Calculated properties

At the OFR2 level, tetragonal Sr2ScPd7P3 (space group #119) shows a DOS within ~0.4 eV of EF of 0.411 states/eV per atom.
At the optB86b-vdW level, a neutral Ti vacancy (V_Ti) (site 2 of 2) in orthorhombic WTi2IrO8 (space group #35) (supercell of 24 atoms) shows a DOS within ~0.4 eV of EF of 0.386 states/eV per atom.
At the HSEsol level, neutral Si on the Ge site (Si_Ge) in tetragonal VW2GeSi5 (space group #107) (supercell of 36 atoms) shows a DOS within ~0.4 eV of EF of 0.205 states/eV per atom.
At the HSE06+D3(BJ) level, a neutral Se vacancy (site 9 of 9) in Pt5SSe9 (space group P3m1) (60-atom cell) shows a DOS within ~0.4 eV of EF of 0.148 states/eV per atom.
According to GGA-PBEsol, neutral C in an interstitial position (C_i) in tetragonal Y2AuZn3Ga4 (space group #115) (supercell of 30 atoms) has a DOS within ~0.4 eV of EF of 0.324 states/eV per atom.
According to WC, trigonal Ta2Nb2CN3 (space group #164) has a DOS within ~0.4 eV of EF of 0.381 states/eV per atom.
According to r²SCAN, Cu3Au-type Ni3In has a DOS within ~0.4 eV of EF of 0.741 states/eV per atom, a DOS spin polarization near EF of -52.22 % and a maximum local spin moment of 0.338 μB.
At the rev-vdW-DF2 level, triclinic W2SnTe2S2Se2 (space group #1) shows a DOS within ~0.4 eV of EF of 0.336 states/eV per atom and a mixing enthalpy with respect to Cm W2SnS4Se2 and Cm W2SnTe4Se2 of 11.38 meV atom⁻¹.
At the HISS level, In substituting for Sn (In_Sn) in rhombohedral NiSnSb (space group #166) (12.5% In-doped) shows a DOS within ~0.4 eV of EF of 0.349 states/eV per atom.
At the HSE level, tetragonal ScCuGa2 (space group #123) shows a DOS within ~0.4 eV of EF of 0.414 states/eV per atom.
According to GGA-PBEsol, a neutral O vacancy (site 1 of 4) in Mg7CuO8 (space group P4/mmm) (64-atom cell) has a DOS within ~0.4 eV of EF of 0.138 states/eV per atom.
According to OFR2, Lu substituting for Rh (Lu_Rh) in tetragonal Ti2Rh (space group #139) (substituted fraction x = 1/9) has a DOS within ~0.4 eV of EF of 0.897 states/eV per atom.
According to r2SCAN+SOC, tetragonal ZrCuGe (space group #139) has a DOS within ~0.4 eV of EF of 0.315 states/eV per atom.
According to BEEF-vdW, Mo substituting for Ti (Mo_Ti) in monoclinic ZrTi2V3C6 (space group #12) (substituted fraction x = 1/4) has a DOS within ~0.4 eV of EF of 0.443 states/eV per atom.
According to r²SCAN, neutral Fe on the Cu site (Fe_Cu) in orthorhombic FePtCu (space group #44) (supercell of 27 atoms) has a DOS within ~0.4 eV of EF of 0.533 states/eV per atom, a DOS spin polarization near EF of -48.53 %, a total spin moment per cell of 34.47 μB and a maximum local spin moment of 3.286 μB.
At the HSE level, a neutral Cr vacancy (V_Cr) in tetragonal CrNi2 (space group #139) (supercell of 27 atoms) shows a DOS within ~0.4 eV of EF of 0.703 states/eV per atom.